First-principles data

crystal	space group	theory	volume [Å^3/atom]
monoclinic ScNb4	C2/m	DFT-r2SCAN	18.8
triclinic La2Fe2SiGe3	P1	DFT-r2SCAN	18.9